Simulation summary

r2SCAN+rVV10 gives a Hg-for-In substitution in InCaCl₃ (Cmcm, no. 63) (1/6 substitution) a lattice constant a of 4.033 Å, a lattice constant b of 13.15 Å, a lattice constant c of 10.28 Å, a mean distance from the doped site to its 8 nearest neighbours of 3.227 Å and a change in volume per atom of -1.238 %.
r²SCAN gives Pd substituting for Al in rhombohedral LaAlO3 (R-3c) (1 in 8) a lattice constant a of 5.428 Å, a lattice constant c of 13.18 Å, a mean distance from the doped site to its 6 nearest neighbours of 2.052 Å and a change in volume per atom of 2.785 %.
r²SCAN predicts that Nb substituting for Al in γ′-Ni3Al (Pm-3m) (1 in 8) has a lattice constant a of 3.539 Å, a mean distance from the doped site to its 12 nearest neighbours of 2.534 Å and a change in volume per atom of 1.112 %.
r²SCAN gives a Zr-for-Hf substitution in PtMoHf₂ (Fm3̄m, no. 225) (12.5% Zr-doped) a lattice constant a of 6.576 Å, a mean distance from the doped site to its 8 nearest neighbours of 2.857 Å and a change in volume per atom of 0.340 %.
r²SCAN predicts that NiPd₃Se₆ (R3, no. 146) has a lattice constant a of 6.386 Å and a lattice constant c of 16.68 Å.
r²SCAN gives Sc substituting for Al (site 3 of 4) in Ga3Al5N8 (Pm) (1 in 10) a lattice constant a of 5.077 Å, a lattice constant b of 6.330 Å, a lattice constant c of 5.481 Å, a mean distance from the doped site to its 4 nearest neighbours of 2.069 Å and a change in volume per atom of 2.119 %.
r²SCAN gives In substituting for Si in Cs2SiF6 (Fm-3m) (1 in 4) a lattice constant a of 8.954 Å, a mean distance from the doped site to its 6 nearest neighbours of 2.049 Å and a change in volume per atom of 2.344 %.
r²SCAN predicts that Al substituting for Si (site 1 of 3) in Sr2Pt3GaSi4 (C222) (1 in 12) has a lattice constant a of 6.033 Å, a lattice constant b of 6.062 Å, a lattice constant c of 10.18 Å, a mean distance from the doped site to its 4 nearest neighbours of 2.513 Å and a change in volume per atom of 0.469 %.